Calculated properties

Nb3B3C [No. 63] by r2SCAN+rVV10 -> density ρ 7.34 g/cm^3, energy relative to competing phases 3 meV/atom, cohesion energy 7.48 eV atom⁻¹, DOS at the Fermi level 0.22 per eV per atom
ZnBeO2 [No. 122] by Boltzmann equation in r2SCAN -> coherence fraction κ_C/(κ_P + κ_C) at 300 K from r2SCAN BTE calculations 1.14 %, κ_L anisotropy (max/min) at 300 K from the r²SCAN phonon BTE 1.20, 300 K lattice thermal conductivity (LTC) in the lowest-κ direction from r2SCAN Boltzmann transport calculations 23.46 W/mK, average phonon linewidth-to-frequency ratio at 300 K from the Boltzmann transport equation with r2SCAN 0.89 %, κ_l,avg (300 K, phonon BTE, r2SCAN) 26.62 W/mK
Cd2GeO4 [No. 95] by hybrid DFT (HSE06) -> total magnetic moment per atom 0.00 μB per atom
Sc2Os12P7 [No. 174] by DFT (r2SCAN) -> atomic volume 14.2 Å3/atom
Ho2Ir2Si [C2/c] by isotropic Eliashberg theory in r2SCAN -> isotropic Eliashberg T_c 3.6 K
Sr6CaSn(BO3)6 [R-3] by hybrid DFT (HSE06) -> total magnetic moment per atom 0.00 μB per atom
Tl2PdF5 [No. 123] by DFT (r2SCAN) -> formation enthalpy -1.76 eV atom⁻¹
YMgIn [No. 189] by DFT (r2SCAN) -> bulk modulus B 58 GPa
double perovskite Ba2NiMoO6 by r2SCAN+U -> wavenumber of the softest optical phonon 123 cm-1
InGaSe3 [No. 169] by r2SCANh -> optical permittivity ε_opt 6.33, frequency of the lowest Γ-point optical mode 30 cm-1, highest zone-centre phonon wavenumber with the longitudinal-optical (LO) correction 285 cm-1
MgCr2O4 [Fd-3m] by r2SCAN+U+rVV10 -> density ρ 4.43 g/cm^3, energy relative to competing phases -44 meV/atom [experiment: density 4.42 g/cm³ (spinel, X-ray density)]
Sc2GeTe4 [C2/m] by DFT (r2SCAN) -> bulk modulus B 37 GPa
ErFe4Ge2 [No. 58] by DFT (r2SCAN) -> bulk modulus B 124 GPa
LaIn5 [P4/mmm] by DFT (r2SCAN) -> total magnetic moment per atom 0.00 μB per atom
Sr2Ag12Al5 [R-3m] by DFT (r2SCAN) -> r2SCAN electron-phonon resistivity at 300 K in the lowest-resistivity direction, including any SOC correction 15.61 μΩ-cm
NaInCl3 [P-31m] by r2SCAN+rVV10 -> atomic volume 30.7 Å3/atom